Calculated properties

When the (V<sub>Ga</sub>–Te<sub>As</sub>) defect complex in ZB gallium monoarsenide (charge -1, spin 1/2, about Cs symmetry, nucleus: As with 3 Ga at 2.42 to 2.45 Å, 3.68 Å from the atom with the most spin, mean of 2 alike) is calculated with DD-PBE0 on HSE06 geometries (remark: sensitive to the k-mesh; the isotropic part lacks core polarization), the A<sub>iso</sub>(⁷⁵As) is 86.8 MHz and the ⁷⁵As dipolar hyperfine coupling A<sub>dip</sub> (A∥ = A<sub>iso</sub> + 2A_dip) is 16.8 MHz.